Formula & Case & Functional & Remark & Result \\
\hline
β-Si₃N₄(0001) with 6.0 surface NH₂ and 6.0 surface NH species per square nanometre & reaction N-MoF5* + NH3 → N-MoF4(NH2)* + HF (co-reactant's ligand exchange; following N-H* + MoF6 → N-MoF5* + HF; the grafted Mo is bonded to one N of the surface; one surface proton has also moved), 1.50 nm² supercell & ωB97M-V//r²SCAN+rVV10 & r2SCAN+rVV10 missed its lab check on barriers; the saddle may be that of another motion & activation barrier from the adsorbed state 0.78 eV; transition-state energy relative to the separated reactants 0.21 eV; Ea,rev (from adsorbed products) 0.17 eV; overall activation energy, largest rise from any state to a later one, with desorption included 1.11 eV \\
fluorine-terminated rutile SnO₂(110) at 9.3 F nm⁻² & ligand transfer F* + BCl3 → Cl* + BFCl2, which hands Cl to a top Sn atom (originally bonded to 5 O and 1 F), 1.29 nm² supercell & rev-vdW-DF2//r²SCAN+rVV10 & r2SCAN+rVV10 missed its lab check on barriers; its electronic state is in doubt; sensitive to the slab's thickness & intrinsic activation energy (relative to the adsorbed reactant) 0.53 eV; transition-state energy relative to the separated reactants 0.22 eV; reverse activation barrier relative to the adsorbed products 1.26 eV; overall energy barrier, desorption included (largest energy rise from any state to any later state) 0.53 eV \\
clean Si(001)-2×1, with one C atom in the nearest like top site that isn't bonded to the site & reaction Si2H6(g) → Si2H5* + H* (dissociative adsorption) at the two atoms of one dimer (bare Si and bare Si), 2.36 nm² cell & r²SCAN+rVV10 & this method missed its lab check on barriers & activation barrier from the adsorbed state 0.14 eV; transition-state energy relative to the separated reactants -0.47 eV; barrier for the reverse reaction 2.03 eV; effective energy barrier (largest climb from any state to any later state on the path) 0.14 eV \\
pristine Ru(0001) & reaction HfCp(NMe2)3 → Hf(C5H5)(NMe2)2* + NMe2* (HfCp(NMe2)3 = (cyclopentadienyl)tris(dimethylamido)hafnium) at a full inhibitor layer of CF3COOH (bound by CF3COOH → C2O2F3* + ½ H2; 6.3 per nm²), less one molecule per cell,, surface cell area 1.57 nm² & optB88-vdW//r²SCAN+rVV10 & not checked against measurements; an unconfirmed saddle; the adsorbed precursor is ionized, so this holds only at about one per cell; the inhibitors move aside, over an unknown barrier & Ea from the adsorbed state 2.10 eV \\
Ge(111)-H surface & reaction SiHCl3(g) + H* → SiHCl2* + HCl(g) (exchange with a surface group; the two bonds swap partners) at a surface Ge atom, 1.25 nm² supercell & ωB97M-V//r²SCAN+rVV10 with a CCSD(T) cluster correction & not checked against measurements & activation barrier from the adsorbed state 2.28 eV; transition-state energy relative to the separated reactants 1.97 eV; Ea,rev (from adsorbed products) 1.81 eV; overall activation energy, largest rise from any state to a later one, with desorption included 2.28 eV \\
otherwise adsorbate-free Si(001)-2×1 at −3.0% in-plane strain & reaction Cl* + H* → HCl(g) (recombinative desorption) at neighbouring atoms of two dimers in one row (Si-Cl and Si-H), 2.22 nm² supercell & rev-vdW-DF2//r²SCAN+rVV10 & r2SCAN+rVV10 missed its lab check on barriers; a state with two lone dangling bonds may have a lower, spin-polarized form; no saddle was found & E_act 2.19 eV \\
hydroxylated bixbyite In₂O₃(111), OH_br density = 3.4 nm⁻² (br = bridging) & reaction O-H* + O-Sn(NMe2)3* → (O)2Sn(NMe2)2* + HNMe2 (later ligand exchange; following O-H* + Sn(NMe2)4 → O-Sn(NMe2)3* + HNMe2; the grafted Sn is bonded to one O of the surface), 1.78 nm² supercell & r²SCAN+rVV10 & this method missed its lab check on barriers; a higher saddle may lie on the way; the saddle covers only a later part of the step & E_act 1.07 eV; Ea,rev (from adsorbed products) 0.01 eV \\
bare TiN(100) surface & reaction C5H13O2Si* → C3H7* + C2H6O2Si* at a full inhibitor layer of trimethoxy(propyl)silane (bound by Si(nPr)(OMe)3 → SiC5H13O2* + CH3O*; 1.7 per nm²), surface cell area 1.78 nm² & optB88-vdW//r²SCAN+rVV10 & r2SCAN+rVV10 missed its lab check on layers' densities and losses; an unconfirmed saddle; the saddle may be that of another motion & ΔE‡ 1.57 eV \\
hydroxylated (101) surface of α-cristobalite SiO₂, 4.9 OH nm⁻², all single silanols & reaction O-SiMe3* + AlMe3 → O-AlMe2* + SiMe4 (inhibitor's displacement; following O-H* + SiMe3(NMe2) → O-SiMe3* + HNMe2; the grafted Si is bonded to one O of the surface), 1.63 nm² supercell & rev-vdW-DF2//r²SCAN+rVV10 & not checked against measurements & activation barrier from the adsorbed state 2.14 eV; transition-state energy relative to the separated reactants 1.13 eV; Ea,rev (from adsorbed products) 2.33 eV \\
surface-fluorinated wurtzite ZnO(101̄0), θ(F) = 11.9 nm⁻² & ligand transfer F* + HCl → Cl* + HF, which hands Cl to a top Zn atom (originally bonded to 4 F and 1 O), 1.34 nm² supercell & ωB97M-V//r²SCAN+rVV10 & r2SCAN+rVV10 missed its lab check on barriers; the surface is metastable, as it has a lower form & intrinsic activation energy (relative to the adsorbed reactant) 0.17 eV; transition-state energy relative to the separated reactants -0.18 eV; reverse activation barrier relative to the adsorbed products 0.27 eV \\
Ir(111) at a terrace loading of 3.9 F/nm² & etch step *IrF + *F → IrF2(g) (the Ir is an adatom, and takes F from the terrace), 1.02 nm² supercell & RPBE//r²SCAN+rVV10 & not checked against measurements; a higher saddle may lie on the way; a structure isn't fully relaxed & E_act 0.64 eV \\
hydroxylated m-ZrO₂(1̄11) with 4.5 bridging OH/nm² & reaction RuCp2 → Ru(C5H5)* + C5H5* (RuCp2 = bis(cyclopentadienyl)ruthenium), surface cell area 1.33 nm² & HSE06-D3(BJ)//r²SCAN+rVV10 & r2SCAN+rVV10 missed its lab check on barriers; the saddle may be that of another motion & Ea from the adsorbed state 2.29 eV; transition-state energy relative to the separated reactants 1.22 eV \\
bare Mo(110) & reaction Ta(NtBu)(NMe2)3 → Ta(NtBu)(NMe2)2* + NMe2* (Ta(NtBu)(NMe2)3 = (tert-butylimido)tris(dimethylamido)tantalum), 1.12 nm² cell & r²SCAN+rVV10 & this method missed its lab check on barriers & Ea from the adsorbed state 0.23 eV; transition-state energy relative to the separated reactants -3.88 eV \\
bare TiC(100) surface & reaction HfCl4 → HfCl3* + Cl*, surface cell area 1.21 nm² & rev-vdW-DF2//r²SCAN+rVV10 & r2SCAN+rVV10 missed its lab check on barriers & Ea from the adsorbed state 1.62 eV; transition-state energy relative to the separated reactants -0.94 eV \\
H-covered InP(001)-2×2 & reaction AsH3(g) + H* → AsH2* + H2(g) (exchange with a surface group; the molecule's H atom bonds to the surface group's H atom, and the rest of the molecule stays on the surface) at a surface P atom, one H on each dimer, 1.39 nm² cell & r²SCAN+rVV10 & not checked against measurements & activation barrier from the adsorbed state 1.46 eV; transition-state energy relative to the separated reactants 1.11 eV; Ea,rev (from adsorbed products) 0.81 eV; overall activation energy, largest rise from any state to a later one, with desorption included 1.46 eV \\
Si0.5Ge0.5(100)-(2×1), with one F on each dimer atom & etch step F(g) → F (on its neighbour Si), with the surface's Si-Si parted (the first reaction of F• near the Ge-Si dimer bond of (*Ge)2(*SiF)GeF), 1.22 nm² cell & r²SCAN+rVV10 & this method missed its lab check on barriers; a barrierless path may exist; a lower path may exist; another bond may react more easily; its electronic state is in doubt; one random arrangement of the alloy; semilocal DFT tends to lower or remove radicals' barriers; the etchant has already bound at the start; the saddle may be that of another motion & reaction barrier with respect to the path's starting point 0.28 eV; transition-state energy relative to the separated reactants -2.84 eV \\
AlN(0001), with NH2 on three in four of the top Al atoms and NH3 on the rest & reaction NH2* + butanal → N=C4H8* + H2O, 1.00 nm² cell & HSE06-D3(BJ)//r²SCAN+rVV10 & r2SCAN+rVV10 missed its lab check on barriers; a higher saddle may lie on the way; a lower path may exist; a lower, reacted state exists; other bonds change too; the polar slab has an unscreened field & Ea from the adsorbed state 2.02 eV \\
amorphous Al2O3 with 7.2 OH per nm² & reaction O-H* + HfCp2Cl2 → O-Hf(C5H5)Cl2* + CpH (HfCp2Cl2 = dichlorobis(cyclopentadienyl)hafnium), 1.11 nm² cell & r²SCAN+rVV10 & this method missed its lab check on barriers; one patch of a glass that a learned potential made; the slab has a lower form & Ea from the adsorbed state 0.95 eV; transition-state energy relative to the separated reactants -0.44 eV \\
fluorinated silicate glass (SiOF) containing 7 at.% F (Si₃₆F₈O₆₈ cell) & reaction Si-F + HCl → Si-Cl + HF of one molecule with one Si-F bond, at the bond with the most stable TS found & r²SCAN on r²SCAN+rVV10 geometries & barely checked against measurements; the glass is a bond-switching model; probably about 0.2 eV too low, to judge by coupled cluster on molecules & activation energy Ea from the lowest-energy pre-reaction state at the bond 1.65 eV \\
amorphous Si2N2O with 1.7 NH2, 3.4 OH and 3.4 NH per nm² & reaction O-H* + Ge2H6 → O-GeH2(GeH3)* + H2, 1.18 nm² cell & optB88-vdW//r²SCAN+rVV10 & r2SCAN+rVV10 missed its lab check on barriers; its edge-sharing tetrahedra may be unusually reactive; one patch of a glass that a learned potential made; the slab has a lower form & Ea from the adsorbed state 1.65 eV; transition-state energy relative to the separated reactants 1.08 eV \\
bare Cu2O(111) & ligand transfer O* + NbF5 → O-NbF4* + F*, which hands F to a top Cu atom (originally bonded to 1 O), 1.24 nm² cell & r²SCAN+rVV10 & not checked against measurements; a higher saddle may lie on the way; a ligand has nearly transferred in the adsorbed state; a lower path may exist; a spin crossing wasn't calculated; a surface atom is also pulled from its site; an electron probably moves on adsorption; its electronic state is in doubt; much of the barrier may be the way back from a partly reacted state; other bonds change too; the surface has already gained unpaired spins & intrinsic activation energy (relative to the adsorbed reactant) 0.83 eV \\
bare MgO(100) surface & reaction SiMe3(NMe2) → SiMe3* + NMe2* (dissociative adsorption), 1.41 nm² supercell & rev-vdW-DF2//r²SCAN+rVV10 & r2SCAN+rVV10 missed its lab check on barriers; the saddle covers only part of the step & activation barrier from the adsorbed state 1.32 eV; transition-state energy relative to the separated reactants 0.66 eV; reverse activation energy from an intermediate 0.15 eV; effective energy barrier (largest climb from any state to any later state on the path) 1.32 eV \\
amorphous WO3 with 4.1 OH per nm² (a model of tungsten's native oxide) & reaction RuCpEt(CO)2 → Ru(C5H5)(CO)2* + Et* (RuCpEt(CO)2 = dicarbonyl(cyclopentadienyl)(ethyl)ruthenium), 1.46 nm² cell & r²SCAN+rVV10 & this method missed its lab check on barriers; from a constrained structure, not a true saddle; one patch of a glass that a learned potential made & Ea from the adsorbed state 0.91 eV; transition-state energy relative to the separated reactants 0.10 eV \\
non-crystalline Ta₂O₅ with 4.7 surface OH groups per square nanometer & reaction HfCp(OMe)3 → HfC8H14O3(H)* (in which the surface's O-H bond parts, with what it took from the surface in brackets; HfCp(OMe)3 = (cyclopentadienyl)trimethoxohafnium), surface cell area 1.27 nm² & ωB97M-V//r²SCAN+rVV10 & r2SCAN+rVV10 missed its lab check on barriers; from a constrained structure, not a true saddle; includes a rearrangement of the surface; one patch of a glass that a learned potential made; the slab has a lower form & Ea from the adsorbed state 0.35 eV \\
Ge(001)-(2×1)-H surface & reaction Sn (second layer) + Ge (top layer) → Sn (top layer) + Ge (second layer) (direct exchange between the top two layers; the two bonded atoms swap places directly, with no adatom or vacancy to help), 2.56 nm² supercell & HSE06-D3(BJ)//r²SCAN+rVV10 with a ωB97M-V cluster correction & not checked against measurements & E_act 3.30 eV; barrier for the reverse reaction 3.25 eV; effective energy barrier (largest climb from any state to any later state on the path) 3.30 eV \\
Re(0001) at a terrace loading of 3.8 Br/nm² & etch step *ReBr2 + *Br → ReBr3(g) (the Re is an adatom, and takes Br from the terrace), 1.05 nm² supercell & r²SCAN+rVV10 & not checked against measurements; other bonds change too & E_act 0.97 eV; reverse activation barrier relative to the adsorbed products 0.07 eV \\
amorphous MoO₃ with 4.1 OH/nm² (model of the native oxide on Mo) & reaction C3H9OSi* + H2O → C3H10OSi + OH* at a full inhibitor layer of (dimethylamino)trimethylsilane (bound by SiMe3(NMe2) + H* → SiC3H9* + C2H7N; 2.7 per nm²), surface cell area 1.46 nm² & optB88-vdW//r²SCAN+rVV10 & r2SCAN+rVV10 missed its lab check on layers' densities and losses; a higher saddle may lie on the way; one patch of a glass that a learned potential made & Ea from the adsorbed state 0.55 eV; transition-state energy relative to the separated reactants 0.13 eV \\
Co(0001), with a full layer of H in fcc hollows & reaction BuSH → SBu* + H* (by S-H scission; BuSH = butanethiol), 0.84 nm² cell & rev-vdW-DF2//r²SCAN+rVV10 & r2SCAN+rVV10 missed its lab check on barriers & Ea from the adsorbed state 0.87 eV; transition-state energy relative to the separated reactants 0.34 eV \\
Si-rich hydrogenated amorphous silicon nitride (a-SiN:H, 13 at.% H, Si₅₂N₅₆H₁₆ supercell) & reaction Si-N + NH3 → Si-NH2 + H-N of one molecule with one Si-N bond, at the bond with the most stable TS found & r²SCAN on r²SCAN+rVV10 geometries & barely checked against measurements; the glass is a bond-switching model; probably about 0.2 eV too low, to judge by coupled cluster on molecules & activation energy Ea from the lowest-energy pre-reaction state at the bond 0.94 eV \\
TiO₂ (rutile, P4₂/mnm, clean (110) surface) & ligand transfer O* + SO2Cl2 → O-SO2Cl* + Cl*, which hands Cl to a top Ti atom (originally bonded to 5 O), 1.15 nm² supercell & r²SCAN+rVV10 & not checked against measurements; a higher saddle may lie on the way; sensitive to the slab's thickness; the barrier may be largely the molecule's release from another site & intrinsic activation energy (relative to the adsorbed reactant) 1.76 eV; transition-state energy relative to the separated reactants 0.76 eV; reverse activation barrier, Ea,rev 3.12 eV; overall activation barrier (maximum energy increase from any state to a subsequent one) 1.76 eV \\